Computed values

Task: estimate the r2SCAN result for CaSnS$_{3}$ (space group Pnma).
Answer: calculated band-gap energy 1.11 eV
Measurements on CaSnS3 (orthorhombic, Pnma) find a band gap of 1.72 eV (film).

Q: What does r2SCAN give for MgVFe$_{4}$ (space group F$\bar{4}$3m) (remark: doubtful)?
A: The net magnetic moment μ is 1.16 μB/atom.

Task: estimate the r2SCAN result for K$_{2}$VCl$_{3}$F (space group Immm) (remark: not the ground state).
Answer: cell volume per atom 23.4 Å^3/atom

Q: What does SCAN+rVV10 give for Sc$_{2}$GeSb$_{2}$Te$_{7}$ (space group P$\bar{3}$m1) (+1% biaxial strain parallel to (0001))?
A: The strain-induced change in total energy is 1.377 meV per atom and the half-trace of the in-plane stress tensor (compression negative) is 0.778 GPa.

Q: What does HSE06+BSE give for barium fluoride (BaF$_{2}$) (space group P6$_{3}$/mmc)?
A: The index of refraction n at a wavelength of 589 nm accounting for electron-hole attraction is 1.715.
When BaF2 (CaF2 structure, Fm-3m) is measured, the refractive index is 1.474 (at 589 nm).

Task: estimate the PBEsol result for ordered Ga$_{0.4}$Al$_{0.6}$As (space group Cm) (-2.4% uniaxial strain parallel to [100]) (remark: without LO-TO splitting).
Answer: highest optical phonon frequency at Γ 371 cm⁻¹

Task: estimate the LDA (VWN) result for Y$_{2}$HfIn$_{2}$ (space group Immm).
Answer: density of states N(E) averaged over approximately E$_{F}$ ± 0.2 eV 1.121 states/eV per atom

Task: estimate the r2SCAN result for FrAu3S2 (space group P-3m1).
Answer: mass per unit volume 7.870 g/cc, mean distance to the closest neighbouring atom 2.584 Å, lattice parameter a 6.389 Å, unit-cell parameter c 5.240 Å and average distance from the Au site to its 2 nearest neighbors 2.325 Å

Q: What does PBEsol give for Li$_{2}$InCl$_{3}$ (space group Immm)?
A: The electron effective mass m* is 0.55 mₑ.

Task: estimate the PBEsol result for TiZn$_{2}$Si (space group P4/mmm) (-2% biaxial strain parallel to (001)) (remark: without LO-TO splitting).
Answer: highest optical phonon frequency at Γ 374 cm⁻¹

Task: estimate the PET-OMAD-S (machine-learned potential) result for ordered In$_{0.75}$Al$_{0.25}$As$_{0.25}$Sb$_{0.75}$ (space group P3m1) (remark: without LO-TO splitting).
Answer: highest optical phonon frequency at Γ 301 cm⁻¹

Task: estimate the HLE17 result for InAuSb$_{2}$ (space group P$\bar{4}$m2) (in the InGaSb$_{2}$ lattice).
Answer: density of states N(E) averaged over approximately E$_{F}$ ± 0.2 eV 0.605 states/eV per atom

Task: estimate the PBEsol result for CsBi$_{2}$F$_{7}$ (space group Cmmm).
Answer: cell volume per atom 19.5 Å^3/atom

Task: estimate the PBEsol result for ordered AlP$_{0.8}$As$_{0.2}$ (space group I$\bar{4}$m2) (under an applied pressure of 2 GPa).
Answer: calculated band-gap energy 1.32 eV

Task: estimate the HSE06+BSE result for w-boron nitride (space group P6$_{3}$mc).
Answer: index of refraction n at a wavelength of 589 nm accounting for electron-hole attraction 2.132
In the lab, BN (zincblende, F-43m) shows a refractive index of 2.1 (300 K).

Q: What does PBEsol give for In3Al3Sb2As4 (space group P3m1) (remark: doubtful: the gap is so narrow that the bands may be crossed or inverted)?
A: The calculated direct band gap is 0.103 eV.

Q: What does PBEsol give for CrC (space group Fm-3m) (+1.6% biaxial strain in the (110) plane, other dimensions held) (remark: without LO-TO splitting)?
A: The highest optical phonon frequency at Γ is 475 cm⁻¹.

Q: What does PBEsol give for Ti$_{3}$Rh (space group Pm$\bar{3}$n)?
A: The density of states N(E) averaged over approximately E$_{F}$ ± 0.2 eV is 1.468 states/eV per atom.

Q: What does HSE06 give for HfZrO (space group P3m1) (strained +3.6% in shear between [0001] and [1$\bar{1}$00])?
A: The density of states N(E) averaged over approximately E$_{F}$ ± 0.2 eV is 0.213 states/eV per atom and the average band velocity magnitude at E$_{F}$ is 7.084 10⁵ m/s.

Task: estimate the MACE-MPA-0 (machine-learned potential) result for Mn$_{2}$FeCoAs$_{8}$ (space group C2/m).
Answer: S-wave velocity of the polycrystalline material 3.381 km/s and Debye characteristic temperature from elastic data 444.0 K

Q: What does PBEsol give for Mn$_{3}$CdN (space group Pm$\bar{3}$m) (in the Mn$_{3}$ZnN lattice)?
A: The net magnetic moment μ is 0.75 μB/atom.

Task: estimate the PBEsol result for Sc$_{2}$PO (space group R$\bar{3}$m).
Answer: calculated band-gap energy 0.00 eV

Q: What does LAK give for GaInNAs (space group Pmn2$_{1}$)?
A: The density of states N(E) averaged over approximately E$_{F}$ ± 0.4 eV is 0.019 states/eV per atom.

Task: estimate the r2SCAN+SOC result for Ga$_{3}$AlBP$_{5}$ (space group R3m).
Answer: calculated direct band gap 1.000 eV